With r2SCAN, we obtain for an In atom (bonded to 5 O; 3.34 Å from the defect) at interstitial H (charge -1; as a hydroxyl; nearest metals Zn at 2.6 Å, In at 2.8 Å, Ga at 2.9 Å, Ga at 2.9 Å and In at 3.1 Å) in low-density a-InGaZnO4 (ρ = 5.53 g/cm³) (remark: such values missed their lab check, which had only other elements; a learned potential made the glass; it may ionize in a larger cell; metals trap two of the electrons, and in HSE06 such forms are almost never as stable as charge +1) a C_Q (e²qQ/h) of ¹¹⁵In of -344 MHz and a quadrupolar asymmetry parameter η_Q of 0.73.